Computed values

Compound  Symmetry  Case  Functional  avg. surface energy γ$_{s}$ [J m-2]  Mean direction-averaged surface stress (tensile positive) [N/m]
YAuGe  P6$_{3}$mc  (10-12) facet, Au termination above Ge and 2 Y and, on the other side, Ge termination above Au and 2 Y  DFT-r2SCAN  1.14  1.1
Ca$_{2}$Pd$_{2}$Al  C2/c  (001) facet, a half layer of Al termination above Ca  DFT-r2SCAN  1.13  1.1
Sr$_{21}$In$_{8}$Pb$_{7}$  Fm-3m  (111) facet, In termination above Sr and, on the other side, 3 Sr termination above 3 Sr and 3 Pb  DFT-r2SCAN  0.64  0.4
CaNi$_{5}$Ge$_{3}$  P4/mbm  (101) facet, 2 Ni termination above 2 Ni and NiGe$_{2}$ and, on the other side, 2 Ni termination above NiGe$_{2}$  DFT-r2SCAN  1.51  0.9